DFT results

TaSiC₂ (R3m)
functional: r2SCAN
average volume per atom: 12.3 Å³ per atom

cadmium beryllium selenide CdBe₅Se₆ (P3m1)
functional: PET-OMAD-S (machine-learned potential)
average volume per atom: 18.5 Å³ per atom

calcium manganese zinc fluoride CaMnZnF₆ (P3̄1c)
functional: PBE+U
cell length a: 5.450 angstrom
c: 9.840 angstrom

Hf₃SiO₈ (Immm)
functional: PBEsol
average electron effective mass: 0.79 m_0